{"formula": "CaAu2", "sg": "P6/mmm", "xc": "LAK", "near-Fermi-level density of states (DOS, window half-width ≈ 0.2 eV) [states/eV per atom]": 0.283}
{"formula": "Ti2Rh2CoCuAl2", "sg": "P-4m2", "xc": "DFT-LDA", "near-Fermi-level density of states (DOS, window half-width ≈ 0.2 eV) [states/eV per atom]": 0.741, "spin polarization ratio near the Fermi energy [%]": 9.97, "arithmetic mean of the Voigt and Reuss shear moduli [GPa]": 62.35, "isotropic Young's modulus in the Voigt–Reuss–Hill (VRH) scheme [GPa]": 169.7, "single-crystal elastic constant C11 [GPa]": 320.1, "single-crystal elastic constant C12 [GPa]": 107.0}
{"formula": "Ba2Mg4GaSn3", "sg": "P-4m2", "case": "under uniaxial strain of +1.5% in the [001] direction, other dimensions fixed", "xc": "GGA-PBEsol", "near-Fermi-level density of states (DOS, window half-width ≈ 0.2 eV) [states/eV per atom]": 0.369, "elastic strain energy [meV per atom]": 1.180, "axial stress under uniaxial loading (tensile positive) [GPa]": 1.056}
{"formula": "Ti4AlSiC2", "sg": "P-6m2", "xc": "MS-PBEl", "near-Fermi-level density of states (DOS, window half-width ≈ 0.2 eV) [states/eV per atom]": 0.373}
{"formula": "CoNi5Ir", "sg": "I4mm", "xc": "DFT-LDA", "near-Fermi-level density of states (DOS, window half-width ≈ 0.2 eV) [states/eV per atom]": 1.600, "spin polarization ratio near the Fermi energy [%]": -55.05, "largest on-site spin moment [Bohr magnetons]": 1.667}
{"formula": "MgMnRu4Ga2", "sg": "P4/mmm", "case": "at 7.5 GPa", "xc": "r2SCAN+rVV10", "near-Fermi-level density of states (DOS, window half-width ≈ 0.2 eV) [states/eV per atom]": 0.689, "spin polarization ratio near the Fermi energy [%]": 24.88, "largest on-site spin moment [Bohr magnetons]": 2.987}
{"formula": "ScNiC2", "sg": "P4/nmm", "xc": "HSE", "near-Fermi-level density of states (DOS, window half-width ≈ 0.2 eV) [states/eV per atom]": 0.285}
{"formula": "CoCu3", "sg": "I4/mmm", "xc": "HISS", "near-Fermi-level density of states (DOS, window half-width ≈ 0.2 eV) [states/eV per atom]": 0.217, "spin polarization ratio near the Fermi energy [%]": -5.84, "largest on-site spin moment [Bohr magnetons]": 1.949}
{"formula": "La2Mo2C3", "sg": "C2/m", "xc": "TM", "remark": "doubtful: the average over energy may be far from the value at the Fermi level itself, and can even change the other way", "near-Fermi-level density of states (DOS, window half-width ≈ 0.2 eV) [states/eV per atom]": 0.409}
{"formula": "Pd2AuAgSn4", "sg": "P-3m1", "case": "+0.5% uniaxial deformation along [0001]", "xc": "HSE12", "near-Fermi-level density of states (DOS, window half-width ≈ 0.2 eV) [states/eV per atom]": 0.275, "elastic strain energy [meV per atom]": 0.185, "axial stress under uniaxial loading (tensile positive) [GPa]": 0.606}
{"formula": "Nb2AlC MAX phase", "sg": "P63/mmc", "xc": "r2SCAN+SOC", "near-Fermi-level density of states (DOS, window half-width ≈ 0.2 eV) [states/eV per atom]": 0.371}
{"formula": "TiPtAl2", "sg": "P4/mmm", "xc": "DFT-LDA", "near-Fermi-level density of states (DOS, window half-width ≈ 0.2 eV) [states/eV per atom]": 0.366, "average band velocity magnitude at E_F [10⁵ m/s]": 3.890}
{"formula": "VTe2", "sg": "Pnnm", "case": "in the unit cell of MnTe2", "xc": "GGA-PBEsol", "near-Fermi-level density of states (DOS, window half-width ≈ 0.2 eV) [states/eV per atom]": 0.915, "largest on-site spin moment [Bohr magnetons]": 0.737}
{"formula": "GeWF6", "sg": "R-3", "xc": "r²SCAN", "near-Fermi-level density of states (DOS, window half-width ≈ 0.2 eV) [states/eV per atom]": 1.760}
{"formula": "Sc4SnSe3", "sg": "Cmmm", "case": "-2.25% equibiaxial strain in (010)", "xc": "GGA-PBEsol", "near-Fermi-level density of states (DOS, window half-width ≈ 0.2 eV) [states/eV per atom]": 0.456, "elastic strain energy [meV per atom]": 15.28, "mean in-plane stress (negative in compression) [GPa]": -5.540}
{"formula": "Zr3ZnP", "sg": "Cmcm", "xc": "HSEsol", "remark": "doubtful: it relaxed to a cell whose proportions differ from the given one's by over 8%", "near-Fermi-level density of states (DOS, window half-width ≈ 0.2 eV) [states/eV per atom]": 0.552}
{"formula": "1T-SiTe2", "sg": "P-3m1", "case": "-1.2% uniaxial strain along [1-100]", "xc": "HISS", "remark": "doubtful: the k-mesh, or the interpolation on it, may be too coarse", "near-Fermi-level density of states (DOS, window half-width ≈ 0.2 eV) [states/eV per atom]": 0.281, "average band velocity magnitude at E_F [10⁵ m/s]": 5.362}
{"formula": "Cr3Ge", "sg": "P6_3/mmc", "xc": "GGA-PBEsol", "near-Fermi-level density of states (DOS, window half-width ≈ 0.2 eV) [states/eV per atom]": 0.940}
{"formula": "CaCu2As2", "sg": "P4/nmm", "xc": "r2SCAN+rVV10", "near-Fermi-level density of states (DOS, window half-width ≈ 0.2 eV) [states/eV per atom]": 0.278}
{"formula": "A15 Mo3Si", "sg": "Pm-3n", "case": "-4.5% uniaxial strain along [001], other dimensions held", "xc": "DFT-LDA", "remark": "doubtful", "near-Fermi-level density of states (DOS, window half-width ≈ 0.2 eV) [states/eV per atom]": 0.481}
{"formula": "SrPdAl3", "sg": "I4mm", "xc": "r²SCAN", "near-Fermi-level density of states (DOS, window half-width ≈ 0.2 eV) [states/eV per atom]": 0.411, "arithmetic mean of the Voigt and Reuss shear moduli [GPa]": 38.96, "isotropic Young's modulus in the Voigt–Reuss–Hill (VRH) scheme [GPa]": 99.35, "single-crystal elastic constant C11 [GPa]": 131.5, "single-crystal elastic constant C12 [GPa]": 23.67, "single-crystal elastic constant C13 [GPa]": 59.17}
{"formula": "CaYAu2Ga4", "sg": "Amm2", "xc": "MS0", "near-Fermi-level density of states (DOS, window half-width ≈ 0.2 eV) [states/eV per atom]": 0.226}
{"formula": "Hf2CoAl4", "sg": "Cm", "xc": "DFT-LDA", "near-Fermi-level density of states (DOS, window half-width ≈ 0.2 eV) [states/eV per atom]": 0.648}
{"formula": "CuCo2Sn2", "sg": "Pmma", "case": "+1.6% equibiaxial strain in (100)", "xc": "r²SCAN", "near-Fermi-level density of states (DOS, window half-width ≈ 0.2 eV) [states/eV per atom]": 0.497, "spin polarization ratio near the Fermi energy [%]": -12.49, "largest on-site spin moment [Bohr magnetons]": 0.993}
{"formula": "Co3Cu2Al", "sg": "C2/m", "xc": "GGA-PBEsol", "near-Fermi-level density of states (DOS, window half-width ≈ 0.2 eV) [states/eV per atom]": 1.087, "spin polarization ratio near the Fermi energy [%]": -58.92, "largest on-site spin moment [Bohr magnetons]": 1.595}
{"formula": "TaPd4", "sg": "I4/m", "xc": "r²SCAN", "near-Fermi-level density of states (DOS, window half-width ≈ 0.2 eV) [states/eV per atom]": 0.768}
{"formula": "SiSn", "sg": "Fm-3m", "xc": "GGA-PBEsol", "near-Fermi-level density of states (DOS, window half-width ≈ 0.2 eV) [states/eV per atom]": 0.523, "average band velocity magnitude at E_F [10⁵ m/s]": 12.91, "energy per atom referenced to the P3m1 structure [meV per atom]": 129.0}
{"formula": "Sr2Ni6Sn", "sg": "C2/m", "case": "+0.5% uniaxial deformation along [100]", "xc": "r²SCAN", "near-Fermi-level density of states (DOS, window half-width ≈ 0.2 eV) [states/eV per atom]": 0.858, "elastic strain energy [meV per atom]": 0.103, "axial stress under uniaxial loading (tensile positive) [GPa]": 0.191}
{"formula": "Ta2CN", "sg": "P3m1", "xc": "r²SCAN", "near-Fermi-level density of states (DOS, window half-width ≈ 0.2 eV) [states/eV per atom]": 0.550, "average band velocity magnitude at E_F [10⁵ m/s]": 3.799}
{"formula": "TiWPtCu", "sg": "Pm", "xc": "HSE", "near-Fermi-level density of states (DOS, window half-width ≈ 0.2 eV) [states/eV per atom]": 0.403}
{"formula": "Nb4SiC2P", "sg": "P-6m2", "xc": "r²SCAN", "near-Fermi-level density of states (DOS, window half-width ≈ 0.2 eV) [states/eV per atom]": 0.312}
{"formula": "ZrTiSn2Se2", "sg": "P4mm", "xc": "GGA-PBEsol", "near-Fermi-level density of states (DOS, window half-width ≈ 0.2 eV) [states/eV per atom]": 0.397, "arithmetic mean of the Voigt and Reuss shear moduli [GPa]": 45.36, "isotropic Young's modulus in the Voigt–Reuss–Hill (VRH) scheme [GPa]": 118.6, "single-crystal elastic constant C11 [GPa]": 171.7, "single-crystal elastic constant C12 [GPa]": 84.18, "single-crystal elastic constant C13 [GPa]": 49.34}